Simulation summary

Q: What does PBEsol on HSE06 geometries give for an interstitial H atom next to a Li atom occupying a Zn lattice site in InGaZnO4 in P2/m (Ga and Zn ordered in rows, charge +1, spin 1/2, about C1 symmetry, nucleus: Ga with 5 O at 1.85 to 2.11 Å, 1.97 Å from the atom with the most spin)?
A: The C_Q(⁶⁹Ga) is 16.1 MHz and the net spin within the atom's Voronoi cell is -0.005 electrons.

Q: What does HSE06 give for a N vacancy next to a Ga vacancy in GaN (charge +3, spin 3/2, about Cs symmetry, nucleus: Ga with 4 N at 1.93 to 1.94 Å, 1.94 Å from the atom with the most spin, mean of 2 alike, the lower in isotropic coupling's size of 2 such) (remark: a state with opposed spins is lower; the ground state is unsure; the sign means little, as η is near 1)?
A: The C_Q(⁶⁹Ga) is -9.24 MHz and the quadrupolar asymmetry parameter η_Q is 0.93.